Ta2GaC MAX phase [P63/mmc], Re substituting for Ta, 1 in 16 by DFT (PBEsol) => average DOS within approximately ±0.4 eV of the Fermi level 0.371 states/eV per atom
orthorhombic Sn₇Ge₂Si₅ [Imm2, No. 44], Ga_{Sn} (site 6 of 7), 1 out of 14 by DFT (PBEsol) (remark: doubtful: it relaxed to a cell whose proportions differ from the given one's by over 8%) => average DOS within approximately ±0.4 eV of the Fermi level 0.153 states/eV per atom
orthorhombic SrCu₂O₃ [Cmmm, No. 65] by HSE06 hybrid DFT => average DOS within approximately ±0.4 eV of the Fermi level 0.244 states/eV per atom
cubic Pt₇Cu [Fm3̄m, No. 225], Ge_{Cu}, 1 out of 4 by r2SCAN meta-GGA => average DOS within approximately ±0.4 eV of the Fermi level 1.065 states/eV per atom
monoclinic Ag₄CuIn [Cm, No. 8], neutral V_{In} (13-fold site), 36-atom simulation cell by DFT (PBEsol) => average DOS within approximately ±0.4 eV of the Fermi level 0.289 states/eV per atom
trigonal MoAlN₂ [P3m1, No. 156], C_{N} (next to 3 Al and 1 Mo), 25% C doping by DFT-LDA => average DOS within approximately ±0.4 eV of the Fermi level 0.444 states/eV per atom
rhombohedral Ca₂Ir₃Si [R3̄m, No. 166] by TPSS => average DOS within approximately ±0.4 eV of the Fermi level 0.643 states/eV per atom
cubic Sr₂CaRuO₆ [Fm3̄m, No. 225] by LDA (VWN) (remark: not the ground state) => average DOS within approximately ±0.4 eV of the Fermi level 0.509 states/eV per atom, degree of spin polarisation around EF 18.50 %, maximum atom-resolved spin moment 0.625 μ_B